Compound & Space group & Case & Functional & Work function [eV] \\
\hline
Ti$_{2}$HfO & Cmmm, no. 65 & (100) slab & r2SCAN+rVV10 & 4.09 \\
TaW2 & Fmmm & (010) surface & r2SCAN & 4.84 \\
AlMoHf & Imma, no. 74 & (213) slab & r2SCAN & 3.88 \\
EuLu2O4 & Pnma & (001) surface & r2SCAN & 2.94 \\
Pd$_{3}$Co & Pm-3m, no. 221 & (211) slab & r2SCAN & 4.71 \\
Zn$_{3}$IrBa & Imma, no. 74 & (101) slab & r2SCAN+rVV10 & 2.61 \\
Pd2In & Pnma & (001) surface & r2SCAN & 4.40 \\
Th$_{2}$C & Fd-3m, no. 227 & (111) slab & r2SCAN & 3.51 \\
OsV$_{3}$Ta$_{2}$ & R-3m, no. 166 & (21-31) slab & r2SCAN & 3.89 \\
Rh$_{4}$FeSi$_{2}$ & Pnma, no. 62 & (102) slab & r2SCAN & 4.57 \\
Pd$_{4}$Nb$_{5}$P$_{4}$ & I4/m, no. 87 & (231) slab & r2SCAN & 4.44 \\
CaRh3P2 & C2/m & (11-3) surface & r2SCAN & 4.14 \\